Al$_{2}$CdTe$_{4}$ (I$\bar{4}$2m, no. 121); DD-RSH-CAM; computed DD-RSH-CAM band gap 2.41 eV
RuPaSi$_{2}$ (Cmcm, no. 63); r2SCAN meta-GGA; crystallographic density D$_{x}$ 9.33 g/cc; E$_{hull}$ (compound itself excluded from the hull) 17 meV per atom; atomization energy per atom 6.28 eV/atom; D(E$_{F}$) 0.69 per eV per atom